{"compound": "MoRu", "space_group": "P-6m2, no. 187", "system": "(0001) biaxial strain, ε = -0.8%", "method": "PET-MAD-S 1.6 (machine-learned potential)", "strain energy [meV per atom]": 1.655, "half-trace of the in-plane stress tensor (compression negative) [GPa]": -2.313}
{"compound": "SnGe2O6", "space_group": "C222, no. 21", "method": "PBE", "mean atomic volume [Å³/atom]": 18.8}
{"compound": "WCrO6", "space_group": "P4mm, no. 99", "method": "LDA", "ρ [g/cm³]": 5.417, "mean nearest-neighbour distance [Å]": 1.722, "length of lattice vector a [Å]": 5.094, "length of lattice vector c [Å]": 3.920, "average distance from the Cr site to its 5 nearest neighbors [Å]": 1.731}
{"compound": "LiSiH3O3", "space_group": "Pna2_1, no. 33", "method": "PBE+D3(BJ)", "harmonic mean of the directional hole effective masses [m_0]": 2.900}
{"compound": "Bi2ZrWO8", "space_group": "C2, no. 5", "system": "(010) biaxial strain, ε = -1.2%", "method": "PBEsol", "harmonic mean of the directional hole effective masses [m_0]": 0.651, "strain energy [meV per atom]": 3.635, "half-trace of the in-plane stress tensor (compression negative) [GPa]": -3.434}
{"compound": "InGaO3", "space_group": "Cm, no. 8", "method": "PBE0@PBE", "calculated band gap [eV]": 3.24, "experiment": "InGaO3 (β-Ga2O3 type, C2/m): band gap 3.3 eV (approximate)"}
{"compound": "Fe5Pt3Ni4", "space_group": "Pm", "system": "-2.4% biaxial strain in the (001) plane", "method": "PBEsol", "density of states within about 0.4 eV of the Fermi energy [states/eV per atom]": 1.010, "electron spin polarization in an energy window around EF [%]": -26.50, "highest spin magnetic moment among all atomic sites [μ_B]": 2.754, "strain energy [meV per atom]": 17.93, "half-trace of the in-plane stress tensor (compression negative) [GPa]": -10.10}
{"compound": "FeSi2", "space_group": "P4/mmm", "method": "PBE", "formation energy per atom [eV atom⁻¹]": -0.39, "experiment": "formation enthalpy -77.8 kJ/mol, or -0.269 eV/atom (tetragonal)"}
{"compound": "TiGeO4", "space_group": "P2_1/c, no. 14", "system": "[100] axis strained uniaxially by -1.5%", "method": "PBEsol", "strain energy [meV per atom]": 1.722, "uniaxial stress (+ tensile, − compressive) [GPa]": -3.281}
{"compound": "Co4HfZrSi4", "space_group": "Cmmm, no. 65", "method": "PBEsol", "formation energy per atom [eV atom⁻¹]": -0.86}
{"compound": "HfZr3Ti2N6", "space_group": "Amm2, no. 38", "method": "PBE", "formation energy per atom [eV atom⁻¹]": -1.71}
{"compound": "Pt5HgP", "space_group": "P4/mmm", "method": "optB88-vdW", "density of states within about 0.2 eV of the Fermi energy [states/eV per atom]": 0.442}